We ran r²SCAN ΔSCF on r²SCAN+rVV10 geometries on an F atom (bonded to Cl) of intact adsorbed ClF3 on hydroxylated wurtzite ZnO(0001), with 5.6 bridging OH per nm² (coverage 0.92 per nm²) (remark: its lab check passed, but had no case like this; the slab has an unscreened polarization field; partly dissociated, with a bond stretched by over 18%; the slab's own field lowers the top's lines by roughly 0.2 eV against the substrate's; at best metastable, as a reacted form is lower; a bond of the surface opens; less sure, as electrons probably drifted into a level that the hole pulls down) and found that its F 1s binding energy (referenced to the vacuum level of the adsorbate-free surface, calibrated to one measured line) is 688.23 eV.
We ran RPBE ΔSCF on r²SCAN+rVV10 geometries on an F atom (bonded to 3 Ta of the surface; one of 2 alike) of reacted XeF2 (split into Xe (with no bond to the surface) and 2 × F (on Ta)) on uncovered (110) face of tantalum (adsorbate coverage of 0.81 per nm²) (remark: its lab check passed, but had no case like this; other products may be lower) and found that its F 1s binding energy (referenced to the Fermi level, calibrated to one measured line) is 685.33 eV.
When an F atom (in F6Mo; bonded to Mo; one of 4 alike) of reacted MoF6 (split into F5MoO (with O from the slab, on Ga) and F (on Ga)) on hydroxyl-terminated beta-Ga₂O₃ (010) surface carrying 5.8 OH/nm² at terminal sites and 5.8 OH/nm² at bridging sites (adsorbate coverage of 0.73 per nm²) is calculated with r²SCAN ΔSCF on r²SCAN+rVV10 geometries (remark: its lab check passed, but had no case like this; other products may be lower), the F 1s binding energy (referenced to the vacuum level of the adsorbate-free surface, calibrated to one measured line) is 689.72 eV.
When an F atom (in F4H3N2W; bonded to W) of the adsorbed product of the step O-WF5* + N2H4 → O-WF4(NHNH2)* + HF (earlier: WF6 binds at O-H and loses F as HF) on α-cristobalite SiO₂ (101) with silanol number α_OH = 4.9 nm⁻² (single silanols) (adsorbate coverage of 0.61 per nm²) is calculated with PBEsol ΔSCF on r²SCAN+rVV10 geometries (remark: its lab check passed, but had no case like this; the product may have lower forms; less sure, as electrons probably drifted into a level that the hole pulls down), the F 1s binding energy (referenced to the vacuum level of the adsorbate-free surface, calibrated to one measured line) is 691.14 eV.
We ran HSE06 ΔSCF on r²SCAN+rVV10 geometries on an F atom (in F3S; bonded to S; F-S 1.70 Å) of reacted SF4 (split into F3S (on O) and F (on Hf)) on hydroxylated m-HfO₂(1̄11) with terminal and bridging OH coverages of 2.3 and 2.3 nm⁻² (adsorbate coverage of 0.76 per nm²) (remark: its lab check passed, but had no case like this; other products may be lower) and found that its F 1s binding energy (referenced to the vacuum level of the adsorbate-free surface, calibrated to one measured line) is 689.86 eV.
When an F atom (bonded to Ga of the surface; F-surface Ga 1.75 Å) of reacted SF6 (split into F3S (on N), F (on N) and 2 × F (on Ga)) on bare GaN(10-10) (coverage 1.01 per nm²) is calculated with PBEsol ΔSCF on r²SCAN+rVV10 geometries (remark: its lab check passed, but had no case like this; other products may be lower), the F 1s binding energy (referenced to the vacuum level of the adsorbate-free surface, calibrated to one measured line) is 688.58 eV.
When a surface F atom (bonded to 2 Al; 0.3 Å below the adsorbate-free surface's top heavy atom; one of 2 alike) beside reacted CF2 (split into C (on Al and N) and 2 × F (on Al)) on AlN(0001) slab with three F adatoms per four first-layer Al atoms (adsorbate coverage of 1.00 per nm²) is calculated with r²SCAN ΔSCF on r²SCAN+rVV10 geometries (remark: its lab check passed, but had no case like this; the slab has an unscreened polarization field; the slab's own field lowers the top's lines by roughly 0.55 eV against the substrate's; other products may be lower), the F 1s binding energy (referenced to the vacuum level of the adsorbate-free surface, calibrated to one measured line) is 692.83 eV.
When an added F atom (bonded to 2 Hf at 2.17 to 2.24 Å and 1 W at 2.20 Å; 2.1 Å into the orthorhombic Hf0.5Zr0.5O2 from the electrode's outer plane that the polarization points towards) at F on O's site (2.1 Å into the orthorhombic Hf0.5Zr0.5O2 from the electrode's outer plane that the polarization points towards) in a stack of orthorhombic Hf₀.₅Zr₀.₅O₂ capacitor with W(001) electrodes is calculated with r²SCAN ΔSCF (remark: atoms' shifts narrowly missed their lab check; one small model of the interface; the oxide's binding energies are probably too high), the F 1s BE (vs. E_F, calibrated to one measured line) is 686.25 eV.
We ran PBEsol ΔSCF on r²SCAN+rVV10 geometries on an F atom (bonded to Si of the surface; one of 2 alike) of reacted XeF2 (split into Xe (on Si) and 2 × F (on Si)) on bare (0001) face of beta-Si₃N₄ (adsorbate coverage of 0.67 per nm²) (remark: its lab check passed, but had no case like this; the surface is metastable, as it has a lower form; other products may be lower) and found that its F 1s binding energy (referenced to the vacuum level of the adsorbate-free surface, calibrated to one measured line) is 690.96 eV.
When an F atom (in F5W; bonded to W; F-W 1.89 Å) of the adsorbed product of the step WF6 → WF5* + F* on bare Rh(111) (coverage 1.01 per nm²) is calculated with r²SCAN ΔSCF on r²SCAN+rVV10 geometries (remark: its lab check passed, but had no case like this; the product may have lower forms; a charge-transfer final state, so the main line may lie higher), the F 1s binding energy (referenced to the Fermi level, calibrated to one measured line) is 683.26 eV.
We ran r²SCAN ΔSCF on r²SCAN+rVV10 geometries on an F atom (bonded to Ga, and to Cu of the surface; one of 2 alike) of intact adsorbed GaF3 on bare Cu(111) (coverage 1.14 per nm²) (remark: its lab check passed, but had no case like this) and found that its F 1s binding energy (referenced to the Fermi level, calibrated to one measured line) is 683.27 eV.
When an F atom (bonded to 2 Ti of the surface) of reacted F2 (split into 2 × F (on Ti)) on chlorinated rutile TiO2(110), with 2.6 terminal Cl and 2.6 bridging Cl per nm² (coverage 0.87 per nm²) is calculated with PBEsol ΔSCF on r²SCAN+rVV10 geometries (remark: its lab check passed, but had no case like this; other products may be lower), the F 1s binding energy (referenced to the vacuum level of the adsorbate-free surface, calibrated to one measured line) is 690.93 eV.
When an added F atom (bonded to 1 Si at 1.61 Å; 0.9 Å into the amorphous HfO2 from the interface) at a Si dangling bond (backed by three Si) with added F (charge 0; 0.1 Å into the amorphous HfO2 from the interface) in a stack of HfO₂/Si(001) is calculated with r²SCAN ΔSCF on HSE06 geometries (remark: atoms' shifts narrowly missed their lab check; one small model of the interface), the F 1s peak position in binding energy (zero at the Si VBM, one-point experimental calibration) is 685.28 eV.
We ran PBEsol ΔSCF on r²SCAN+rVV10 geometries on an F atom (bonded to Al of the surface; accepting an H bond from O) of reacted HF (split into F (on Al) and H2O (with OH from the slab, with no bond to the surface)) on hydroxyl-covered α-Al₂O₃(0001) bearing 5.1 bridging and 5.1 terminal OH per nm² (adsorbate coverage of 0.73 per nm²) (remark: its lab check passed, but had no case like this; other products may be lower) and found that its F 1s binding energy (referenced to the vacuum level of the adsorbate-free surface, calibrated to one measured line) is 690.96 eV.
We ran RPBE ΔSCF on r²SCAN+rVV10 geometries on an F atom (in F4Ta; bonded to Ta, and to Si of the surface) of reacted TaF5 (split into F4Ta (on Si) and F (on Si)) on pristine (010) facet of Pnma NiSi (smallest lattice constant b) (adsorbate coverage of 0.89 per nm²) (remark: its lab check passed, but had no case like this; the thin slab distorts; the surface is metastable, as it has a lower form; other products may be lower) and found that its F 1s binding energy (referenced to the Fermi level, calibrated to one measured line) is 686.24 eV.